{"compound": "a-In-Mg-Zn-O with an In:Mg:Zn atomic ratio of 3:1:2", "method": "r²SCAN", "remark": "a learned potential made the glass; not checked against measurements", "percentage of 3-coordinated O [%]": 14, "percentage of 4-coordinated O [%]": 81, "percentage of 5-coordinated O [%]": 5}